Crystal & Symmetry & System & Theory & Remark & Result \\
\hline
oxygen vacancy (V_O) in the vicinity of the Al$_2$SiO$_5$/GaN(0001) interface & - & interface 2: N-polar GaN (000$\bar{1}$) vs. amorphous Al$_2$SiO$_5$, site 2.5 Å inside the Al$_2$SiO$_5$, bonded to 1 Al + 1 Si & TASK & one site in one model; shallow levels aren't counted; a nearby site is lower; a lower state of another sort isn't counted; a lower structure may be missing & most stable defect charge state with the Fermi energy at the valence-band maximum of GaN 2 e; thermodynamically stable charge state at E$_F$ = E$_{CBM}$ in GaN 0.00 e \\
bare Ge(100), with buckled dimers (p(2×2)) & - & I atom (bonded to Hf, and to Ge of the surface; I-Hf 2.75 Å, I-surface Ge 2.90 Å) of intact adsorbed HfI4, coverage 0.78 per nm² & PBEsol ΔSCF on r2SCAN+rVV10 geometries & its lab check passed, but had no case like this & I 3d5/2 binding energy (referenced to the vacuum level of the adsorbate-free surface, calibrated to one measured line) 625.24 eV \\
Mo(CH$_2$CHCH$_2$)$_4$* → Mo(CH$_2$CHCH$_2$)$_3$(CH$_2$CHCH)* + H* on Mo(110) precovered with 11.4 H/nm² & - & slab area 1.75 × 10⁻¹⁴ cm² per cell & RPBE//rev-vdW-DF2 & any barrier to entering the layer is left out & transition-state energy relative to the gas-phase reactant 1.13 eV \\
amorphous-phase HfAl$_2$O$_5$ & - & one Ne atom, at one cell's bottleneck, in a ring of 3 Al, 1 Hf and 4 O atoms, centred 2.01 Å from the nearest atom of the undisturbed glass, closest contact Ne to O 2.18 Å & r2SCAN+rVV10 & a learned potential made the glass; bonds of the glass change & hop length d over the migration barrier 4.6 Å; largest shift in position of a glass atom from before to after the hop 0.7 Å; E$_m$ of that single hop from its higher-energy site (coarser settings) 1.70 eV; hopping barrier for that one jump from its deeper minimum, using coarser settings 1.74 eV \\
Cl_O in amorphous In-Ga-Zn-O (In:Ga:Zn = 10:1:1) & - & threefold O site in the pristine host, with Ga at 1.84 Å and In at 2.04 and 2.14 Å & HSE06 (relaxed in HSE06) & a learned potential made the glass; not checked against measurements; one site in one model; includes a lasting rearrangement of the glass & Fermi level, counted upwards from the conduction band minimum, at which the ion takes two electrons and parts into a neutral O vacancy and a distant ion (charge +1) 0.35 eV \\
CH$_3$CHNCH$_3$(ads) → CH$_3$CNCH$_3$(ads) + H(ads) on CoSi$_2$(110) with mixed Co/Si termination & - & - & harmonic transition-state theory on optB88-vdW//rev-vdW-DF2 & the same calculation in rev-vdW-DF2 missed its lab check on barriers & decadic logarithm of the forward rate coefficient in s⁻¹ at 200 °C 10.2; decadic logarithm of the forward rate coefficient in s⁻¹ at 300 °C 10.7; decadic logarithm of the forward rate coefficient in s⁻¹ at 400 °C 11.0; log10 of the reverse rate coefficient in s⁻¹ per surface site at 300 °C, for unit coverages of the reacting species 8.9; log10 of the fraction of gas-phase collisions with the surface that lead to reaction at 300 °C 0.0 \\
ordered Hf$_{0.5}$Zr$_{0.5}$O$_2$ & Pc & Ga$_\text{Hf}$-C$_\text{O}$ associate, polar orthorhombic phase, Hf and Zr in alternate (001) planes, charge +1, at a 4-fold site of O, C1 symmetry, local vibrational mode: the highest of 2 & HSE06 at r2SCAN's lattice & its lab check passed, but had no case like this & harmonic wavenumber ν̃ 978 cm⁻¹ \\
nitrogen-doped HfO$_2$, monoclinic P21/c polymorph, 3.12% anion-site substitution, 1.56% of O sites vacant as compensation & - & lattice-matched to the (001) plane of the polar phase at 0% biaxial strain, in its own lowest-energy orientation, Hf$_{32}$O$_{61}$N$_2$ supercell & LDA & not checked against measurements & mean strain-clamped static permittivity, electronic plus ionic 17.4; static permittivity normal to the film at fixed strain, with its long axis along the film's normal and its twofold axis in the film's plane 14.9; mean high-frequency relative permittivity 5.08; lowest principal low-frequency permittivity at constant strain, electronic plus ionic 14.6; ε$_2$^S (static, ε$_1$^S ≤ ε$_2$^S ≤ ε$_3$^S, principal values) 18.6; largest principal static dielectric constant at fixed strain 19.0 \\
substitutionally W-doped Zn$_2$SnO$_4$ (P$_{4122}$) (12.5% of Zn sites, 3.1×10²¹ cm⁻³) & - & periodic supercell, dopant charge state q = 0, site next to 6 O, undoped r2SCAN cell parameters, site point group 2, SOC not included & r²SCAN & not checked against measurements; the valence band edge is ill-defined & shift of the lowest majority-spin VBM-derived level upon doping -0.190 eV; spectral weight carried by the lowest level split from the top of the valence band, for majority spin 24 %; change in energy with doping of the next-to-lowest level split from the top of the valence band, for majority spin -0.148 eV; share of the valence-band-edge spectral weight in its second-lowest split component (majority spin) 24 %; shift on doping of the third level from the bottom of the split valence band edge, spin majority 0.023 eV; third-lowest split VB-edge level spectral weight, majority spin 25 % \\
SiO$_2$/GaN (polar faces) & - & Si atom (bonded to 4 O at 1.61 to 1.63 Å; 2.9 Å from the defect's centre; 5.3 Å into the amorphous SiO2 from the interface at the N face (000-1) of GaN) at an O vacancy (charge +2; 2.7 Å into the amorphous SiO2 from the interface at the N face (000-1) of GaN) in a stack & PBEsol ΔSCF on HSE06 geometries & atoms' shifts narrowly missed their lab check; one small model of the interface; the frozen core made Si's shifts 12% too large in test molecules & ΔBE(Si 2p) vs. the interior mean of defect-free amorphous SiO$_2$ 0.58 eV; Si 2p binding energy shift due to initial-state effects, relative to the line averaged over the interior of the amorphous SiO$_2$ before the defect is introduced 0.62 eV; final-state contribution to the Si 2p core-level shift relative to the mean line inside defect-free amorphous SiO$_2$ -0.04 eV \\
aqueous-phase scission of the germanium–silicon bond in Ge(SiH$_3$)(OH)$_2$-SiH$_3$ (a molecular model for SiGe) by the OH⁻ ion & - & microsolvated with 1 extra H2O, 1 mol·L⁻¹ etchant, associative (via adduct) & ωB97M-V/SMD//B3LYP-D4 & this method missed its lab check; with so few waters the separated reactants lie too high, so the etchant seems too reactive & free energy of the product complex with respect to the isolated reactants at 25 °C -35.1 kJ/mol \\
reactant complex of the gas-phase reaction MoH2Cp2 + SiF(OSiH3)3 → MoH2CpF + Si(OSiH3)3(cyclo[CHCHCHCHCH]) & - & singlet; second reactant: a molecular model of a fluoride; surface modeled: silica & ωB97X-D3(BJ) & - & r_Si–C (bond formed during the reaction) 3.91 Å; Mayer bond order of the new Si–C bond made by the reaction 0.00 \\
bare rutile GeO$_2$(110) & - & ordered monolayer of the thiol C10H5F17S (R-SH → RS* + H*, R = 1H,1H,2H,2H-perfluorodecyl, H* on a surface anion), coverage 2.8 molecules nm⁻², 1 per surface cell & rev-vdW-DF2 & sensitive to the slab's thickness & number of tail bonds in the gauche conformation 0 per cell; average number of bonds formed with the substrate 1 per molecule; S(molecule)–Ge(surface) bond length 2.30 Å \\
HfO$_2$($\bar{1}$11) (monoclinic, hydroxylated, 2.3 terminal OH nm⁻² + 2.3 bridging OH nm⁻²) & - & N atom (in C16H41HfN4; bonded to H, 2 C and Hf) of reacted Hf(NEt2)4 (turned into C16H41HfN4 (with H from the slab, on O)), surface coverage 0.57 nm⁻² & HSE06 ΔSCF on r2SCAN+rVV10 geometries & not checked against measurements; other products may be lower & N 1s binding energy shift with respect to N bonded to 2 C and Hf in gas-phase tetrakis(diethylamido)hafnium 1.77 eV \\
hydrogen interstitial (H_i) in a-In-W-Zn-O with In:W:Zn = 3:1:2 & - & mean over sites, Fermi level at the conduction band minimum, against ½H$_2$ & HSE06 & a learned potential made the glass; not checked against measurements; single trapped electrons weren't searched, and may be lower in hybrids & formation energy in charge state +1 -0.37 eV; formation energy in charge state -1 -0.32 eV; defect formation energy ΔE$_f$(q = -1) with q = -1 limited to hydride geometries 0.31 eV \\
amorphous Al$_2$O$_3$ with a surface OH density of 7.2 nm⁻² & - & N atom (in C11H24N3Zr; bonded to H, 2 C and Zr; donating an H bond to O) of reacted ZrCp(NMe2)3 (turned into C11H24N3Zr (with H from the slab, on O)), surface coverage 0.45 nm⁻² & r2SCAN ΔSCF on r2SCAN+rVV10 geometries & its lab check passed, but had no case like this; one small patch, and a learned potential made the glass; the surface is metastable, as it has a lower form; other products may be lower & N 1s binding energy (referenced to the vacuum level of the adsorbate-free surface, calibrated to one measured line) 404.78 eV \\